crystal & symmetry & system & method & remark & heat of formation [eV atom⁻¹] \\
\hline
Ir5Al7 & P3m1 & - & mBEEF & doubtful: it includes the strain energy of another functional's geometry & -0.45 \\
BiGaTeO$_{6}$ & P312 & - & DFT (r2SCAN) & - & -1.54 \\
Zr$_{8}$Co$_{2}$N & C2/m & - & vdW-DF & doubtful: it includes the strain energy of another functional's geometry & -0.52 \\
LaYNi$_{4}$Ga$_{2}$ & P$\bar{6}$m2 & - & SevenNet-0 (machine-learned potential) & - & -0.54 \\
IrPt$_{8}$ & I4/mmm & - & SevenNet-0 (machine-learned potential) & - & 0.03 \\
MgRh$_{4}$Ga$_{3}$ & Cmmm & - & DFT (r2SCAN) & - & -0.78 \\
SrCaMgGa$_{7}$ & P$\bar{4}$m2 & - & DFT (PBEsol) & - & -0.40 \\
NbPt$_{2}$Ni & I4/mmm & - & DFT (PBEsol) & - & -0.62 \\
SrIn$_{2}$O$_{4}$ (strontium indate) & C2/m & - & rev-vdW-DF2 & doubtful: it relaxed to a cell whose proportions differ from the given one's by over 8% & -2.00 \\
FeCu$_{2}$Co$_{2}$Pt$_{4}$ & Cm & - & DFT (PBEsol) & - & -0.08 \\
K$_{2}$FeSe$_{2}$O$_{6}$ & R$\bar{3}$m & - & DFT (PBEsol) & - & -1.24 \\
PtPdSi$_{2}$ & P4/mmm & - & hybrid DFT (HSE06) & doubtful: it includes the strain energy of another functional's geometry & -0.32 \\
YAl$_{2}$Ga$_{6}$ & P6/mmm & - & DFT (r2SCAN) & - & -0.07 \\
Mg$_{2}$ScBiO$_{6}$ & R3 & - & DFT (PBEsol) & - & -2.38 \\
RbFeF$_{6}$ & R$\bar{3}$m & - & LAK & doubtful: it includes the strain energy of another functional's geometry & -2.40 \\
SnFe$_{3}$ & Pm$\bar{3}$m & - & RPA@PBEsol & doubtful: it includes the strain energy of another functional's geometry & 0.01 \\
LaY$_{2}$ScP$_{4}$ & Imma & Imma-ordered, unlike-pair fraction 46% & DFT (PBEsol) & - & -1.55 \\
Cu$_{2}$CoTiSe$_{4}$ & I$\bar{4}$2m & - & DFT (PBEsol) & - & -0.35 \\
InTeCl (indium telluride chloride) & C2/m & - & DFT (LDA) & doubtful: it includes the strain energy of another functional's geometry & -0.76 \\
MnCr$_{3}$Pt$_{12}$ & Im$\bar{3}$m & - & MACE-MPA-0 (machine-learned potential) & - & -0.29 \\
Zr$_{4}$TaC$_{4}$ & I4/m & - & OFR2 & doubtful: it includes the strain energy of another functional's geometry & -0.90 \\
Rb$_{2}$TlAs & Amm2 & - & SevenNet-0 (machine-learned potential) & - & -0.37 \\
Mn3Co & P63/mmc & - & rMS-RPBEl & doubtful: it includes the strain energy of another functional's geometry & 0.13 \\
Mg4Zn2S3Te3 & P3m1 & - & DFT (LDA) & doubtful: it includes the strain energy of another functional's geometry & -0.98 \\
InBiSi$_{2}$O$_{7}$ & C2 & - & DFT (r2SCAN) & - & -2.41 \\
IrCo2Ni8 & C2/m & - & PET-OMat-S (machine-learned potential) & - & 0.00 \\
Na$_{2}$YBiO$_{4}$ & P2/m & - & DFT (LDA) & doubtful: it includes the strain energy of another functional's geometry & -2.32 \\
Ba$_{4}$Hf$_{3}$RuO$_{12}$ & P4/mmm & - & DFT (PBEsol) & doubtful & -3.11 \\
Sn$_{2}$Ge$_{3}$S$_{2}$Se$_{3}$ & R3m & - & DFT (PBEsol) & doubtful: it relaxed to a cell whose proportions differ from the given one's by over 8% & -0.32 \\
HfPd6Ag & Amm2 & - & DFT (r2SCAN) & - & -0.49 \\
RbKZrCl6 & I-4 & - & PET-OMAD-S+D3(BJ) (machine-learned potential) & - & -2.10 \\
Mo$_{2}$InC & R3m & - & DFT (PBEsol) & - & -0.07 \\